DFT results

At the r2SCAN level, orthorhombic CoZn (C2221) shows an energy of formation of -0.03 eV/atom.
At the r2SCAN level, cubic V3Mn3Ga2 (Pn-3m) shows a density of 6.91 g/cm³, an energy above competing phases of 5 meV/atom, a cohesive energy of 3.97 eV/atom and a states at Fermi level of 0.45 per eV per atom.
According to r2SCAN+rVV10, monoclinic Ba2HfTiS6 (P21/c) has a shear modulus of 35 GPa and a Young's modulus of 92 GPa.
According to r2SCAN, orthorhombic Fe2Ni3Si3 (Cmcm) has a largest atomic moment of 2.34 μB, a magnetisation of 0.00 T, a size of the spin polarisation at Fermi level of 0.00 % and a lead of parallel spins over the best other order of -54.5 meV per magnetic atom.
At the r2SCAN level, monoclinic Ca2(CN2)Cl2 (C2/m) shows a shear modulus of 25 GPa and a Young's modulus of 64 GPa.
At the r2SCAN level, trigonal Cu3Zn3In (P3m1) shows a volume of 14.1 Å³/atom.
At the r2SCAN level, the trigonal KLiMg2Sb2(01-12) surface (P-3m1) shows a surface energy of 0.40 J/m2.
At the r2SCAN level, the (0001) surface of BaSb2Te4 (R-3m) shows an ionization energy of 5.58 eV.
At the HSE06 level, hexagonal Be3Al2B3P3O18 (P-62c) shows an energy of formation of -2.62 eV/atom.
According to r2SCAN+U, cubic LaCu7O12 (Im-3) has a largest atomic moment of 0.86 μB, a magnetisation of 0.00 T, a size of the spin polarisation at Fermi level of 0.00 % and a lead of parallel spins over the best other order of -145 meV per magnetic atom.
According to r2SCAN, orthorhombic Mg2TaO4 (Pnnm) has a volume of 10.8 Å³/atom.
At the diffusion Monte Carlo on cohesion (with LDA's fixed nodes, against r2SCAN) level, trigonal BaMgO2 (P3121) shows a correction by diffusion Monte Carlo to the cohesive energy of -0.15 eV per atom.
According to r2SCAN, the (11-21) surface of BeV2O6 (P3212) has a surface energy of 0.85 J/m2.
At the HSE06+D3 level, Ag3CuTeS (I41md) shows a volume of 20.3 Å³/atom.
According to r2SCAN+rVV10, monoclinic Sn3Se7 (C2/m) has a net moment of 0.00 μB/atom.
According to r2SCAN+U, Mg2Cd5FeSn4O16 (P1) (remark: the magnetic order is undecided) has a largest atomic moment of 3.48 μB, a magnetisation of 0.00 T and a lead of parallel spins over the best other order of -2 meV per magnetic atom.